DFT results

ordered Hf0.5Zr0.5O2 in P2_1/c, (001) face, d_slab = 8.1 Å by DFT-LDA -> ionization potential (IP) 6.7 eV